Calculated properties

Formula & Space group & Case & Method & Remark & Result \\
\hline
β-Si3N4(0001) with 6.0 NH2 and 6.0 NH per nm², after adsorbing 0.7 HF per nm² & - & 1.50 nm² cell & r²SCAN+rVV10 & from a provisional projection & H-N ICOHP (avg.), added H attached to 1 N -9.06 eV; mean ICOBI per H–N bond, added H with 1 N neighbours 0.88 \\
amorphous In-Zn oxide (In:Zn = 1:2) & - & O atom (neighbours Zn at 1.96 Å (which has 4 O), Zn at 1.98 Å (4 O), In at 2.14 Å (5 O), In at 2.46 Å (5 O); 3.73 Å from the defect) at an O vacancy (charge +2; the missing O was bonded to 5 Zn; nearest metals Zn at 2.0 Å, Zn at 2.1 Å, Zn at 2.1 Å, Zn at 2.5 Å and Zn at 2.5 Å), 1 eV broadening, energy scale calibrated to ZnO's measured peak & r²SCAN with half a core hole & not checked against measurements; a learned potential made the glass; includes a lasting rearrangement of the glass & O K-edge σ_abs at peak 1 of 2 0.87 Mb; σ_peak (O K-edge, 2nd of 2 peaks) 1.09 Mb \\
amorphous In-Ga-Zn oxide (In:Ga:Zn = 4:1:1) & - & O atom (neighbours Zn at 1.96 Å (which has 5 O), In at 2.04 Å (5 O), In at 2.06 Å (6 O); 3.15 Å from the defect) at an O vacancy holding one H (charge -1; as H on metal; the missing O was bonded to 3 In; nearest metals In at 1.4 Å, In at 2.2 Å, In at 2.6 Å, In at 3.6 Å and Ga at 3.8 Å) & HSE06 ΔSCF on r²SCAN geometries & not checked against measurements; a learned potential made the glass; metals trap two of the electrons, and in HSE06 such forms are almost never as stable as charge +1; includes a lasting rearrangement of the glass; without the cell's charged background, about 0.2 eV higher per unit of positive charge & O 1s binding energy relative to the average for oxygen in the defect-free film -0.81 eV \\
4H-silicon carbide & - & (Ti_Si–As_Si) defect complex, 4H polytype, charge 0, spin 1/2, on the hexagonal site of Si and the quasi-cubic site of Si, about Cs symmetry, nucleus: C with 3 Si at 1.89 to 1.91 Å and 1 As at 1.94 Å, 4.96 Å from the atom with the most spin & DD-PBE0 on HSE06 geometries & - & A_iso(¹³C) 12.5 MHz; b(¹³C) (where A∥ = a + 2b) 1.91 MHz; spin density integrated over the atom's Voronoi cell 0.019 electrons \\
WOF3* on Si-terminated tetragonal WSi2(112) with O* preadsorbed at 12.9 nm⁻² & - & cell cross-section 1.24 nm^2 & RPBE//rev-vdW-DF2 & the same calculation in rev-vdW-DF2 missed its lab check on clean surfaces; the surface itself rearranges; the layer rearranges into a higher form than its reference, and a lower one may exist; an adsorbed state may be short-lived; may include a further rebuilding of the surface & change in adsorption energy relative to the clean surface (positive = weaker binding) 2.20 eV \\
α-cristobalite SiO2(101) with 4.9 single silanols per nm² & - & band of the antisymmetric Si-C stretch of CH3 bonded to Si (mixed with the rock of CH3 bonded to Si; skeletal bend at Si bonded to two C and two O; one mode per cell) at the reacting site after the step O-H* + SiMe3(OEt) → O-SiMe2(OEt)* + CH4, 1.6 nm² cell & DFT (PBEsol) & such values missed their lab check in r2SCAN+rVV10; the product may have lower forms & wave number (harmonic) 794 cm-1 \\
the aqueous cleavage of the Si-O bond of Si(OH)3-OSi(NH2)3 (a cluster model of silicon oxynitride) by water (helped by H3PO4) & - & 3 further explicit waters, etchant at 1 mol/L, associative path & ωB97M-V/SMD//B3LYP-D4 & this method missed its lab check; the change with temperature is unreliable & Gibbs free energy barrier at 80 °C (largest rise from the reactants or any preceding minimum) 81.9 kJ/mol; decadic logarithm of the Eyring–Polanyi rate per bond in s⁻¹ at 80 °C with etchant at 1 mol dm⁻³ 0.8; Gibbs free energy barrier at 160 °C (largest rise from the reactants or any preceding minimum) 92.2 kJ/mol; decadic logarithm of the Eyring–Polanyi rate per bond in s⁻¹ at 160 °C with etchant at 1 mol dm⁻³ 1.8 \\
the reaction Rh(acac)(CO)2* → Rh(CO)2* + acac* on Rh(211) precovered with 4.5 Si per nm² & - & 1.78 nm² cell, acac: acetylacetonate & harmonic transition-state theory on RPBE//rev-vdW-DF2 & the saddle has no imaginary mode on a rigid slab; an earlier saddle may be higher; may be too fast, as any rise to the separated fragments isn't counted & log10(k_f/s⁻¹) at 200 °C 8.2; log10(k_f/s⁻¹) at 300 °C 8.9; log10(k_f/s⁻¹) at 400 °C 9.5; log10 of the reactive sticking probability at 300 °C -4.3 \\
Sn atom inserted into amorphous ZrO2 & - & E_F − E_VBM = E_g/2 & PBEsol on r²SCAN geometries & not checked against measurements; a learned potential made the glass & energetically favoured charge state 4 e \\
melt-quenched amorphous InGaZnO4 (quench rate 3 K/ps) & - & O atom (bonded to 1 In, 2 Ga and 1 Zn; 2.99 Å from the defect) at an O vacancy with one H 2.9 Å away (charge -1; as H on metal; the missing O was bonded to 3 In; the metals nearest to the vacant site are In at 1.9 Å, In at 1.9 Å, In at 2.0 Å, Zn at 2.9 Å and Ga at 3.5 Å) & HSE06 on r²SCAN geometries & such values missed their lab check; a learned potential made the glass; metals trap two of the electrons, and in HSE06 such forms are almost never as stable as charge +1; includes a lasting rearrangement of the glass & oxygen-17 quadrupolar coupling C_Q -2.34 MHz \\
rutile tin dioxide & - & C_O center, magnetic moment 0 μB in charge state +4 and 1 μB in charge state +3, metastable configuration in charge states +4 and +3 & HSE06 hybrid DFT & it has rearranged away from the named sites; one charge is never the lowest (negative U); the same atoms are lower as another defect; such barriers missed their lab check, and real ones can be far lower & classical thermal barrier for hole capture from the 1D configuration-coordinate model, starting charge state +3 0.06 eV \\
cubic indium oxide & - & Co_In center, 6-coordinate In site, mean In–O bond length 2.18 Å, spin-only moments 4 μB (charge 0) and 3 μB (charge -1) & r2SCAN meta-GGA & the spin is unsure; a lower electronic state was found; the carrier changes its orbital on the way; a real capture probably passes through an excited state; one charge would lose its carrier to a band; from an extrapolated curve; such barriers missed their lab check, and real ones can be far lower & Marcus barrier for conduction-band electron capture by the 0 charge state 0.19 eV \\
hydroxylated hexagonal La2O3(0001) (10.0 OH/nm²) & - & surface O atom (bonded to 3 La, and to Al of the adsorbate; 0.7 Å below the adsorbate-free surface's top heavy atom) beside the adsorbed product of the step O-H* + AlEt3 → O-AlEt2* + C2H6, adsorbed at an areal density of 0.83/nm² & HSE06 ΔSCF on r²SCAN+rVV10 geometries & its lab check passed, but had no case like this; one of several forms of this termination; the surface is metastable, as it has a lower form; the substrate's O line converged slowly; the product may have lower forms; a little less sure, as it converged slowly & O 1s core-level shift with respect to the substrate line 0.69 eV \\
Hf0.5Zr0.5O2 (polar orthorhombic Pca2₁) doped with Sr on 3.12% of the cation sublattice and charge-balanced by vacancies on 1.56% of O sites & - & biaxially strained (+2%) (111) film, single Zr16Hf15SrO63 SQS, coherent polarization reversal by exchange of the polar and nonpolar spacer layers & r2SCAN meta-GGA & not checked against measurements & total energy change on polarization reversal with the dopant configuration frozen 10.3 meV per formula unit; P_sp (half the switching charge along c) 42.4 μC cm⁻² \\
cubic yttrium oxide & - & (F_O–Al_Y) defect complex, lowest-energy configuration for each charge state & HSE06 hybrid DFT & the supercell may bias an open shell's anisotropy; a charge isn't stable at this strain; not checked against measurements & ΔE_f (q = 0) at a hydrostatic volume change ΔV/V_0 = +1.5% 134 meV; E_f(ε) − E_f(0) for charge state q = 0, biaxial strain ε = +2% in the (001) plane, most favorable orientation 147 meV \\
tetragonal HfO2:Ce (P42/nmc, Ce at 12.5% of cations) & - & Hf28Ce4O64 SQS supercell, one configuration, matched to the polar phase's (111) plane at +2% biaxial strain, own lowest-energy orientation & r²SCAN+rVV10 & this method missed its lab check; the tetragonal cell is distorted, and is tetragonal only on average & energy relative to the polar orthorhombic Pca2_1 film 27.0 meV per formula unit \\
osmium monosilicide & Pm-3m & freestanding 1.46 nm thick membrane with (110) surface orientation, made, 7-layer slab & r2SCAN meta-GGA & this method missed its lab check on elements' work functions & WF 5.09 eV \\
CdSe & P63mc & (10-10) surface, wurtzite structure, 18.8 Å slab, relaxed in the 1×1 cell, cut between atomic planes 2.50 Å apart, with Cd and Se outermost on both sides, for the Se atom 1.49 Å below the outermost atom & r2SCAN meta-GGA & - & outward relaxation relative to the bulk-terminated position -0.02 Å; lateral displacement relative to the bulk-terminated position 0.02 Å; QTAIM atomic charge -0.79 e; d_min(Se-Cd) 2.617 Å \\
amorphous mixed oxide of indium, gallium and zinc in the atomic proportions 2:1:3 & - & Zn atom (neighbours O at 1.92, 1.96 and 2.08 Å; nearest metal Zn at 2.64 Å; 1.59 Å from the defect) with the most spin in its sphere at an O vacancy with one H 3.5 Å away (charge 0; as H on metal; the missing O was bonded to 1 Ga and 3 Zn; the metals nearest to the vacant site are Zn at 1.6 Å, Zn at 2.0 Å, Zn at 2.0 Å, Zn at 2.2 Å and Zn at 3.2 Å) & HSE06 on r²SCAN geometries & a learned potential made the glass; this form is never the stable one in HSE06 & local s spin magnetization inside the PAW sphere 0.073 electrons; atomic p spin population (PAW sphere) 0.063 electrons; n_d↑ − n_d↓ in the atom's PAW sphere -0.002 electrons \\
rock-salt lead selenide & - & Y_Pb center, using elemental reference phases for the atomic chemical potentials & rev-vdW-DF2 with HSE06 band edges & not checked against measurements & midgap formation energy -3.42 eV; stable charge state q at midgap E_F 1 e \\
gaseous W(CO)5(NMe3) & - & name: pentacarbonyl(trimethylamine)tungsten & ωB97M-V without VV10//ωB97X-D3(BJ) & not checked against measurements & mean static electronic polarisability 25.9 Å³ \\
Al(N(CH3)2)3 adsorbed on Al/Ni-terminated NiAl(110) precovered with 2.4 Me-amd per nm² & - & 1.64 nm² cell, Me-amd: N,N'-dimethylacetamidinate & optB88-vdW//rev-vdW-DF2 & the same calculation in rev-vdW-DF2 missed its lab check on clean surfaces & binding energy to the surface (negative if bound) -1.54 eV; change in adsorption energy relative to the clean surface (positive = weaker binding) 1.15 eV \\
bare α-Al2O3(1-102) & - & ordered monolayer of the sulfonic acid C10H5F17O3S (R-SO3H → RSO3* + H*, R = 1H,1H,2H,2H-perfluorodecyl, H* on a surface anion), 3.08 molecules per nm², 3 per cell & rev-vdW-DF2 & - & number of gauche defects in the tails 0 per cell; mean number of surface anchoring bonds 2 per molecule; average O(molecule)–Al(surface) bond distance 1.91 Å \\
gaseous Sb(SiMe3)Cl2 & - & name: dichloro(trimethylsilyl)antimony & binary-encounter-Bethe (BEB) theory on Hartree-Fock orbitals with an ωB97M-V threshold & not checked against measurements & total cross section for ionization by electron impact at 70 eV 22.2 Å²; total cross section for ionization by electron impact at 100 eV 21.1 Å²; total cross section for ionization by electron impact at 200 eV 16.1 Å²; total cross section for ionization by electron impact at 500 eV 9.16 Å²; total cross section for ionization by electron impact at 1000 eV 5.48 Å² \\